Simulation summary

tetragonal Cl2Fe2O5Sr3 (space group I4/mmm, No. 139) by DFT-r2SCAN => B0 73 GPa